{"formula": "Fe6B2Si", "sg": "Immm, #71", "case": "Co incorporated on the Fe sublattice (Co_Fe) (10-fold site), 1-in-24 replacement", "xc": "DFT-PBEsol", "substitution energy [eV]": -0.13}
{"formula": "t-ZrO2", "case": "Zn incorporated on the Zr sublattice (Zn_Zr), 1-in-8 replacement", "xc": "DFT (LDA)", "net spin moment of the cell [μB]": 2, "largest spin moment on one atom [μB]": 0.253}
{"formula": "KTlTe5", "sg": "Cm", "xc": "DFT (r2SCAN)", "lattice constant a [Å]": 11.27, "lattice constant b [Å]": 9.015, "lattice constant c [Å]": 5.697}
{"formula": "MgHg2STe2", "sg": "Cm", "case": "Cl substituting for Te (next to 3 Hg and 1 Mg), 1 in 12", "xc": "DFT (LDA)", "remark": "doubtful: it includes the strain energy of another functional's geometry", "substitution energy [eV]": -0.46}
{"formula": "Ti2Sn", "sg": "I4/mmm, #139", "case": "(001)-oriented surface, 13.5 Å thick film", "xc": "r2SCAN+SOC", "work function [eV]": 3.58}
{"formula": "Mg3Pt12Ag", "sg": "P4/mmm, #123", "case": "neutral N interstitial defect (N_i), 32-atom host supercell", "xc": "r2SCAN-L", "density of states within about 0.4 eV of the Fermi level [states/eV per atom]": 0.721}
{"formula": "Ca2CuGa3Al4", "sg": "C222, #21", "xc": "GAM", "density of states within about 0.4 eV of the Fermi level [states/eV per atom]": 0.321}
{"formula": "PtAu2Cu4", "sg": "I4/mmm, #139", "xc": "OFR2", "density of states within about 0.4 eV of the Fermi level [states/eV per atom]": 0.335}